Relaxed structures from a DFT study of Hf on Ge's site at the 90° Shockley partial in Ge (Fd-3m)

They can include metastable forms and reference structures, such as a clean host or a free molecule. Learned potentials proposed many of the starting structures, and made any amorphous part.

The defect in the dipole's cell (Ge575Hf), relaxed in r2SCAN:
576
Lattice="19.6782 -19.7375 0.0104 21.9969 19.7375 -0.0297 0 0 16.0607" pbc="T T T"
Ge 22.781 -16.016 0.007
Ge 22.694 -13.558 0.008
Ge 18.044 -12.743 0.006
Ge 24.973 -12.691 0.01
Ge 11.004 -10.311 0.006
Ge 18.018 -10.276 0.007
Ge 24.949 -10.249 0.011
Ge 20.342 -9.454 0.01
Ge 20.374 -6.992 0.015
Ge 27.276 -6.992 0.013
Ge 15.732 -6.164 0.004
Ge 22.698 -6.166 0.017
Ge 29.579 -6.189 0.039
Ge 8.615 -6.143 0.003
Ge 15.835 -3.693 0.008
Ge 22.803 -3.707 0.022
Ge 3.829 -2.874 0.011
Ge 18.209 -2.884 0.012
Ge 25.133 -2.88 0.024
Ge 18.522 -0.431 0.019
Ge 25.348 -0.423 0.031
Ge 1.123 0.416 0.012
Ge 20.856 0.417 0.008
Ge 7.671 2.921 -0.006
Ge 21.15 2.869 0.013
Ge 28.157 2.862 0.014
Ge 14.357 3.019 0.022
Ge 30.611 3.532 -0.005
Ge 23.495 3.705 0.015
Ge 16.662 3.759 0.011
Ge 30.641 6.051 -0.004
Ge 16.724 6.194 0.011
Ge 23.61 6.167 0.006
Ge 19.028 7.004 0.004
Ge 25.951 6.977 0.008
Ge 25.984 9.447 -0.003
Ge 12.162 9.462 -0.007
Ge 19.051 9.452 0
Ge 14.469 10.238 0.026
Ge 21.353 10.283 -0.008
Ge 28.318 10.26 0.002
Ge 21.318 12.74 -0.018
Ge 28.292 12.739 -0.012
Ge 23.622 13.567 -0.019
Ge 23.523 16.028 -0.026
Ge 29.631 -3.745 0.059
Ge 31.938 -2.994 0.131
Ge 3.491 -0.411 0.07
Ge 27.662 0.44 0.101
Ge 7.948 0.452 0.069
Ge 14.452 12.664 0.059
Ge 13.925 0.641 0.281
Ge 32.435 -0.622 0.566
Ge 11.604 0.65 1.308
Ge 34.742 -0.622 1.667
Ge 11.041 3.002 1.845
Ge 12.2 -6.085 1.94
Ge 12.236 -3.579 1.875
Ge 39.344 0.415 1.936
Ge 8.716 7.069 1.942
Ge 17.035 -16.857 1.996
Ge 19.331 -16.017 2.01
Ge 19.23 -13.56 2.01
Ge 26.124 -13.525 2.001
Ge 14.498 -12.802 2.006
Ge 21.534 -12.733 2.013
Ge 14.5 -10.304 2.004
Ge 21.502 -10.276 2.014
Ge 28.379 -10.247 1.991
Ge 16.839 -9.468 2.017
Ge 30.693 -9.493 2.011
Ge 9.84 -9.441 2.016
Ge 23.806 -9.439 2.019
Ge 30.692 -7.075 2.024
Ge 16.875 -6.988 2.024
Ge 23.835 -6.988 2.023
Ge 9.846 -6.929 2.006
Ge 19.221 -6.174 2.025
Ge 26.145 -6.169 2.019
Ge 5.035 -3.684 2.024
Ge 19.327 -3.707 2.034
Ge 26.236 -3.716 2.031
Ge 35.219 -3.004 1.982
Ge 21.674 -2.877 2.031
Ge 7.357 -2.824 2.038
Ge 14.681 -2.818 1.994
Ge 21.91 -0.418 2.044
Ge 24.248 0.427 2.034
Ge 4.261 2.889 2.008
Ge 17.72 2.872 2.022
Ge 24.634 2.875 2.027
Ge 34.162 3.517 1.972
Ge 20.04 3.703 2.023
Ge 27.021 3.686 2.041
Ge 6.506 3.771 1.979
Ge 13.27 3.899 2.003
Ge 34.153 6.041 1.977
Ge 20.148 6.16 2.012
Ge 27.117 6.155 2.021
Ge 13.299 6.304 2.016
Ge 29.492 6.911 2.023
Ge 15.613 7.024 2.02
Ge 22.466 6.996 2.012
Ge 15.62 9.449 2.028
Ge 29.509 9.42 2.004
Ge 22.502 9.458 2.003
Ge 17.909 10.277 2.007
Ge 24.823 10.283 2.001
Ge 17.873 12.721 1.997
Ge 24.798 12.75 1.993
Ge 20.157 13.557 1.99
Ge 27.118 13.584 1.994
Ge 20.055 16.008 1.973
Ge 22.332 16.85 1.977
Ge 22 19.311 1.973
Ge 32.983 -6.292 2.094
Ge 32.968 -3.871 2.135
Ge 28.546 -2.912 2.068
Ge 15.178 -0.385 2.093
Ge 28.766 -0.448 2.058
Ge 4.666 0.437 2.078
Ge 17.495 0.417 2.052
Ge 31.698 2.746 2.085
Ge 7.081 -0.353 2.192
Ge 31.088 0.332 2.36
Ge 11.741 -0.356 3.612
Ge 35.768 0.351 3.758
Ge 11.132 -2.765 3.91
Ge 38.178 -0.437 3.898
Ge 35.487 2.82 3.949
Ge 9.884 3.856 3.865
Ge 9.872 6.28 3.926
Ge 20.508 -16.85 4.016
Ge 22.787 -16.009 4.025
Ge 15.726 -13.585 4.008
Ge 22.689 -13.559 4.021
Ge 18.047 -12.751 4.016
Ge 24.976 -12.727 4.019
Ge 11.007 -10.305 4.019
Ge 18.022 -10.284 4.019
Ge 24.94 -10.283 4.021
Ge 20.344 -9.461 4.022
Ge 27.233 -9.465 4.006
Ge 13.336 -9.431 4.003
Ge 20.379 -6.999 4.026
Ge 27.238 -7.038 4.023
Ge 13.353 -6.925 3.984
Ge 29.547 -6.305 4.026
Ge 22.699 -6.166 4.03
Ge 8.685 -6.054 4.024
Ge 15.716 -6.133 4.03
Ge 29.576 -3.9 4.047
Ge 36.337 -3.768 4.013
Ge 15.791 -3.651 4.042
Ge 22.804 -3.709 4.033
Ge 8.671 -3.532 4.019
Ge 3.803 -2.884 4.02
Ge 18.186 -2.867 4.045
Ge 25.125 -2.881 4.034
Ge 3.468 -0.421 4.022
Ge 25.344 -0.424 4.034
Ge 1.137 0.425 3.986
Ge 27.659 0.389 4.038
Ge 14.292 2.909 3.989
Ge 21.155 2.874 4.036
Ge 7.618 3.019 4.014
Ge 16.608 3.7 4.024
Ge 23.501 3.71 4.034
Ge 37.807 3.683 3.968
Ge 16.705 6.149 4.021
Ge 23.617 6.176 4.021
Ge 32.999 6.921 3.996
Ge 19.011 6.979 4.017
Ge 25.959 6.999 4.022
Ge 12.16 7.073 4.021
Ge 19.043 9.43 4.008
Ge 12.157 9.491 4.028
Ge 26 9.474 4.01
Ge 14.474 10.236 4.039
Ge 21.344 10.271 4.01
Ge 28.342 10.3 4.002
Ge 21.312 12.728 3.998
Ge 28.34 12.796 3.995
Ge 16.726 13.525 4.01
Ge 23.613 13.557 3.997
Ge 23.508 16.014 3.984
Ge 18.905 16.849 3.977
Ge 18.483 -0.413 4.114
Ge 14.035 0.446 4.072
Ge 20.844 0.42 4.083
Ge 28.161 2.823 4.061
Ge 30.609 3.574 4.123
Ge 30.644 6.08 4.067
Ge 14.46 12.658 4.065
Ge 31.812 -3.017 4.154
Ge 8.047 0.63 4.297
Ge 31.25 -0.661 4.665
Ge 10.357 0.641 5.343
Ge 28.963 -0.644 5.808
Ge 34.93 -0.446 5.889
Ge 39.351 0.411 5.911
Ge 10.918 2.983 5.873
Ge 17.018 -16.863 6.012
Ge 19.32 -16.027 6.024
Ge 19.224 -13.567 6.028
Ge 26.121 -13.508 6.041
Ge 14.556 -12.74 6.016
Ge 21.529 -12.741 6.031
Ge 14.53 -10.262 6.008
Ge 21.495 -10.284 6.033
Ge 28.388 -10.256 6.008
Ge 23.799 -9.455 6.029
Ge 30.688 -9.459 6.045
Ge 9.84 -9.44 6.027
Ge 16.864 -9.446 6.025
Ge 16.896 -6.977 6.026
Ge 23.823 -7.007 6.037
Ge 9.846 -6.935 6.028
Ge 19.239 -6.167 6.034
Ge 26.129 -6.2 6.031
Ge 12.195 -6.09 6.008
Ge 26.195 -3.763 6.042
Ge 5.017 -3.707 6.019
Ge 19.35 -3.706 6.039
Ge 12.222 -3.587 5.986
Ge 28.499 -3.019 6.035
Ge 21.699 -2.871 6.045
Ge 35.183 -2.918 6
Ge 7.319 -2.82 6.015
Ge 4.265 2.901 6.022
Ge 17.702 2.869 6.041
Ge 24.637 2.881 6.044
Ge 13.228 3.745 6.005
Ge 20.032 3.699 6.038
Ge 27.01 3.693 6.045
Ge 34.321 3.666 5.998
Ge 6.516 3.794 6.042
Ge 34.234 6.143 5.998
Ge 13.265 6.191 6.014
Ge 20.142 6.16 6.029
Ge 27.112 6.165 6.033
Ge 8.731 7.049 5.962
Ge 15.58 6.97 6.025
Ge 22.465 6.99 6.028
Ge 29.464 6.978 6.035
Ge 15.608 9.403 6.03
Ge 22.5 9.451 6.018
Ge 29.498 9.463 6.018
Ge 17.902 10.242 6.013
Ge 24.821 10.275 6.018
Ge 17.881 12.686 5.998
Ge 24.791 12.741 6.006
Ge 20.157 13.556 6.001
Ge 27.11 13.565 6.003
Ge 20.069 16.014 5.986
Ge 22.347 16.855 5.992
Ge 22.037 19.321 5.962
Ge 30.689 -7.037 6.054
Ge 32.992 -6.273 6.074
Ge 32.968 -3.849 6.114
Ge 14.635 -2.815 6.075
Ge 6.798 -0.382 6.124
Ge 21.993 -0.419 6.068
Ge 4.493 0.433 6.057
Ge 17.312 0.427 6.12
Ge 24.332 0.427 6.066
Ge 31.998 2.803 6.101
Ge 14.888 -0.347 6.215
Ge 32.653 0.389 6.333
Ge 10.225 -0.388 7.622
Ge 10.852 -2.801 7.916
Ge 27.997 0.367 7.915
Ge 36.05 0.38 7.884
Ge 9.886 3.843 7.915
Ge 20.5 -16.854 8.036
Ge 22.782 -16.016 8.039
Ge 15.739 -13.562 8.031
Ge 22.694 -13.557 8.039
Ge 18.057 -12.734 8.038
Ge 24.973 -12.691 8.04
Ge 11.013 -10.289 8.037
Ge 18.027 -10.266 8.039
Ge 24.951 -10.248 8.04
Ge 13.35 -9.45 8.019
Ge 20.35 -9.447 8.042
Ge 27.252 -9.43 8.017
Ge 13.382 -6.962 7.999
Ge 20.385 -6.984 8.047
Ge 27.278 -6.99 8.037
Ge 15.737 -6.157 8.036
Ge 22.711 -6.158 8.048
Ge 8.614 -6.142 8.034
Ge 36.35 -3.803 7.972
Ge 8.529 -3.665 8.025
Ge 15.839 -3.688 8.04
Ge 3.83 -2.874 8.043
Ge 18.213 -2.879 8.046
Ge 25.555 -0.424 8.011
Ge 38.351 -0.435 7.956
Ge 1.121 0.416 8.049
Ge 28.228 2.839 8.012
Ge 35.532 2.822 8.007
Ge 7.669 2.92 8.025
Ge 21.154 2.871 8.048
Ge 30.636 3.624 8.026
Ge 37.831 3.708 8.007
Ge 16.657 3.761 8.043
Ge 30.654 6.116 8.019
Ge 16.722 6.195 8.041
Ge 23.611 6.167 8.039
Ge 9.864 6.266 7.971
Ge 33.007 6.946 8.004
Ge 12.16 7.044 8.018
Ge 19.025 7.007 8.035
Ge 25.952 6.978 8.042
Ge 25.984 9.448 8.03
Ge 12.159 9.467 8.028
Ge 19.05 9.454 8.029
Ge 14.476 10.216 8.033
Ge 21.352 10.286 8.023
Ge 28.317 10.265 8.032
Ge 14.466 12.635 8.04
Ge 21.318 12.742 8.013
Ge 28.291 12.743 8.019
Ge 16.737 13.499 7.996
Ge 23.622 13.571 8.014
Ge 23.524 16.03 8.007
Ge 18.914 16.835 7.99
Ge 29.584 -6.19 8.061
Ge 22.823 -3.696 8.057
Ge 29.635 -3.746 8.074
Ge 25.162 -2.867 8.051
Ge 3.489 -0.411 8.104
Ge 18.53 -0.427 8.059
Ge 20.868 0.418 8.053
Ge 7.944 0.451 8.099
Ge 14.353 3.019 8.054
Ge 23.501 3.705 8.05
Ge 31.947 -3.001 8.162
Ge 13.917 0.642 8.314
Ge 32.507 -0.639 8.575
Ge 11.598 0.65 9.34
Ge 34.792 -0.65 9.692
Ge 12.235 -3.577 9.906
Ge 11.039 3.003 9.876
Ge 17.04 -16.856 10.039
Ge 19.335 -16.014 10.045
Ge 19.234 -13.556 10.044
Ge 26.124 -13.522 10.033
Ge 14.514 -12.783 10.038
Ge 21.538 -12.728 10.045
Ge 14.509 -10.29 10.035
Ge 21.509 -10.27 10.046
Ge 28.379 -10.244 10.022
Ge 16.847 -9.458 10.049
Ge 9.842 -9.436 10.049
Ge 9.846 -6.926 10.037
Ge 26.165 -6.156 10.049
Ge 12.201 -6.082 9.972
Ge 35.25 -3.037 9.995
Ge 14.68 -2.816 10.023
Ge 24.379 0.413 10.021
Ge 39.355 0.416 10.001
Ge 4.261 2.89 10.041
Ge 24.666 2.868 10.044
Ge 27.06 3.649 10.047
Ge 34.2 3.565 10.004
Ge 6.506 3.772 10.011
Ge 13.268 3.898 10.034
Ge 27.133 6.133 10.037
Ge 34.174 6.075 10.008
Ge 20.146 6.164 10.043
Ge 13.298 6.304 10.047
Ge 15.611 7.027 10.049
Ge 22.465 6.998 10.042
Ge 8.715 7.071 9.974
Ge 29.509 9.431 10.036
Ge 22.501 9.46 10.034
Ge 17.908 10.277 10.035
Ge 24.822 10.284 10.033
Ge 17.872 12.719 10.025
Ge 24.797 12.751 10.025
Ge 20.157 13.557 10.021
Ge 27.118 13.583 10.027
Ge 20.055 16.008 10.007
Ge 22.332 16.851 10.012
Ge 22.008 19.313 10.021
Ge 30.686 -9.481 10.051
Ge 23.815 -9.431 10.05
Ge 30.695 -7.055 10.056
Ge 16.883 -6.979 10.055
Ge 23.849 -6.978 10.055
Ge 33.016 -6.372 10.08
Ge 19.229 -6.167 10.056
Ge 33.029 -3.982 10.093
Ge 5.034 -3.685 10.057
Ge 19.337 -3.7 10.064
Ge 26.258 -3.701 10.069
Ge 21.689 -2.87 10.059
Ge 28.587 -2.895 10.101
Ge 7.356 -2.824 10.07
Ge 15.175 -0.385 10.121
Ge 21.992 -0.417 10.054
Ge 28.921 -0.419 10.062
Ge 4.665 0.437 10.111
Ge 17.489 0.422 10.081
Ge 17.718 2.878 10.054
Ge 31.751 2.851 10.08
Ge 20.039 3.707 10.052
Ge 29.495 6.927 10.056
Ge 15.618 9.452 10.053
Ge 7.081 -0.353 10.224
Ge 31.416 0.438 10.414
Ge 11.739 -0.357 11.643
Ge 35.709 0.319 11.832
Ge 11.131 -2.765 11.941
Ge 38.142 -0.441 11.943
Ge 9.884 3.857 11.896
Ge 15.72 -13.593 12.042
Ge 18.042 -12.755 12.049
Ge 13.336 -9.43 12.035
Ge 27.255 -9.434 12.039
Ge 13.354 -6.925 12.015
Ge 1.143 0.428 12.029
Ge 35.468 2.799 11.993
Ge 14.291 2.908 12.018
Ge 7.619 3.019 12.045
Ge 23.512 3.704 12.046
Ge 37.791 3.674 12.004
Ge 23.622 6.171 12.043
Ge 9.872 6.28 11.957
Ge 32.998 6.923 12.03
Ge 19.009 6.982 12.048
Ge 25.967 6.985 12.039
Ge 19.039 9.434 12.041
Ge 26.003 9.464 12.034
Ge 21.342 10.272 12.041
Ge 28.343 10.295 12.037
Ge 21.308 12.729 12.031
Ge 28.34 12.793 12.029
Ge 16.728 13.518 12.042
Ge 23.61 13.556 12.029
Ge 23.503 16.013 12.02
Ge 18.9 16.849 12.01
Ge 20.512 -16.846 12.052
Ge 22.792 -16.002 12.058
Ge 22.696 -13.549 12.053
Ge 24.985 -12.711 12.051
Ge 11.009 -10.305 12.051
Ge 18.022 -10.286 12.051
Ge 24.956 -10.261 12.054
Ge 20.345 -9.461 12.054
Ge 20.383 -6.999 12.057
Ge 27.271 -6.991 12.059
Ge 22.706 -6.164 12.061
Ge 29.592 -6.241 12.083
Ge 8.685 -6.055 12.056
Ge 15.716 -6.131 12.06
Ge 29.683 -3.8 12.113
Ge 36.337 -3.779 12.052
Ge 22.808 -3.707 12.064
Ge 15.791 -3.65 12.07
Ge 8.671 -3.533 12.05
Ge 32.095 -2.999 12.097
Ge 3.8 -2.885 12.054
Ge 18.187 -2.865 12.07
Ge 25.135 -2.881 12.066
Ge 3.471 -0.421 12.059
Ge 18.497 -0.412 12.127
Ge 25.41 -0.433 12.064
Ge 14.033 0.446 12.1
Ge 20.867 0.418 12.08
Ge 27.754 0.371 12.109
Ge 28.195 2.821 12.085
Ge 21.163 2.873 12.056
Ge 16.605 3.707 12.056
Ge 30.645 6.082 12.093
Ge 16.701 6.159 12.055
Ge 12.16 7.072 12.051
Ge 12.158 9.491 12.059
Ge 14.476 10.23 12.071
Ge 14.465 12.647 12.097
Ge 30.634 3.581 12.155
Ge 8.049 0.63 12.328
Hf 30.475 -0.999 12.385
Ge 10.357 0.642 13.374
Ge 34.717 -0.48 13.917
Ge 39.33 0.404 13.945
Ge 10.92 2.983 13.904
Ge 17.008 -16.868 14.044
Ge 14.529 -12.768 14.048
Ge 14.517 -10.282 14.039
Ge 28.387 -10.255 14.041
Ge 12.194 -6.093 14.038
Ge 12.223 -3.589 14.016
Ge 35.182 -2.921 14.038
Ge 7.319 -2.821 14.046
Ge 34.253 3.602 14.031
Ge 13.23 3.743 14.034
Ge 34.203 6.094 14.029
Ge 13.267 6.189 14.043
Ge 8.731 7.049 13.992
Ge 22.501 9.448 14.046
Ge 17.9 10.245 14.049
Ge 24.822 10.269 14.043
Ge 17.873 12.688 14.039
Ge 24.791 12.736 14.034
Ge 20.151 13.557 14.035
Ge 27.11 13.563 14.035
Ge 20.056 16.015 14.023
Ge 22.337 16.854 14.026
Ge 22.025 19.32 13.995
Ge 19.313 -16.029 14.056
Ge 19.222 -13.568 14.059
Ge 26.122 -13.507 14.072
Ge 21.528 -12.739 14.062
Ge 21.498 -10.281 14.064
Ge 16.853 -9.458 14.055
Ge 30.685 -9.46 14.072
Ge 9.838 -9.446 14.06
Ge 23.804 -9.447 14.06
Ge 16.889 -6.986 14.055
Ge 23.831 -6.996 14.069
Ge 30.697 -7.037 14.105
Ge 9.845 -6.94 14.06
Ge 33.002 -6.302 14.122
Ge 19.233 -6.173 14.062
Ge 26.142 -6.181 14.07
Ge 5.017 -3.708 14.05
Ge 19.343 -3.71 14.065
Ge 26.216 -3.739 14.07
Ge 21.69 -2.875 14.07
Ge 28.513 -2.911 14.113
Ge 14.635 -2.816 14.103
Ge 21.98 -0.421 14.074
Ge 4.499 0.435 14.089
Ge 17.319 0.426 14.137
Ge 24.311 0.432 14.063
Ge 31.941 2.65 14.112
Ge 4.268 2.902 14.053
Ge 17.704 2.87 14.066
Ge 24.632 2.883 14.066
Ge 20.035 3.697 14.06
Ge 27.005 3.69 14.062
Ge 6.518 3.796 14.072
Ge 20.144 6.159 14.056
Ge 27.111 6.16 14.057
Ge 15.578 6.98 14.064
Ge 22.468 6.986 14.052
Ge 29.468 6.958 14.073
Ge 15.602 9.418 14.077
Ge 29.499 9.448 14.053
Ge 32.985 -3.895 14.16
Ge 6.802 -0.383 14.155
Ge 14.893 -0.348 14.24
Ge 32.275 0.127 14.199
Ge 28.836 -0.441 14.274
Ge 10.228 -0.388 15.652
Ge 10.854 -2.801 15.946
Ge 35.955 0.354 15.862
Ge 9.888 3.844 15.945
Ge 13.341 -9.464 16.048
Ge 27.25 -9.431 16.049
Ge 13.377 -6.973 16.029
Ge 36.328 -3.796 16.025
Ge 38.284 -0.438 15.97
Ge 35.5 2.797 16.027
Ge 37.804 3.693 16.034
Ge 9.865 6.266 16.001
Ge 32.986 6.915 16.034
Ge 12.163 7.04 16.044
Ge 16.728 13.507 16.038
Ge 18.895 16.838 16.027
Ge 20.5 -16.854 16.063
Ge 15.724 -13.577 16.059
Ge 8.53 -3.666 16.054
